DFT results

DFT (PBEsol) run on Zr2N2O, thin film exposing the (001) face, about 8 Å thick (on the ordered crystal's own axes), with Se for the outermost O finished: mean distance to the nearest neighbour = 2.129 Å, height between the outermost atoms = 9.509 Å, distance from a replaced site to the nearest atom of the rest of the film = 2.543 Å
PET-OMat-S (machine-learned potential) run on rock-salt ScN (Fm-3m), (001) surface, 11.2 Å film finished: surface energy = 1.16 J/m²
DFT (PBEsol) run on β-iron tetraphosphide (C2/c, monoclinic), (001) surface, 13.7 Å film (remark: doubtful) finished: mean distance to the nearest neighbour = 2.176 Å, distance between the film's outermost nuclei = 11.85 Å, shortest distance between two atoms = 2.076 Å
revPBE run on Fe2PtPd (Pmmm, orthorhombic), (110) surface, 8.7 Å film finished: density of states within about 0.2 eV of the Fermi level = 0.891 states/eV per atom, spin polarisation near the Fermi level = -60.19 %, largest spin moment on one atom = 3.042 μB
DFT (LDA) run on Zn2GaAl3O8 (Cm, monoclinic), Va_Zn (q = 0) (site 2 of 2), 28-atom cell, from the pure elements finished: defect formation energy = 6.18 eV
rev-vdW-DF2 run on H2CoO2 (P-3m1), sheet, 1 layer finished: height between the outermost atoms = 4.104 Å, lattice constant a = 3.075 Å
DFT (PBE) run on Rb3Bi (P63/mmc, hexagonal), Va_Rb (q = 0) (11-fold site), 24-atom cell, Rb-rich finished: defect formation energy = 0.87 eV
PBE+D3(BJ) run on CaCl2-type calcium bromide, (001) surface, 4.3 Å film finished: electron affinity = 2.32 eV